B3LYP-D4/C-PCM with no outer waters run on aqueous [Al(C7H4O3)(H2O)4]⁺ ion, octahedral, singlet, ligand bound by 1 carboxyl O and 1 phenolic O; ligand, in any protonation state: salicylate finished: bond length from Al to the ligand's phenolic O = 1.795 Å, bond length from Al to the ligand's carboxyl O = 1.818 Å, shortest bond length from Al to water = 1.941 Å, longest bond length from Al to water = 1.973 Å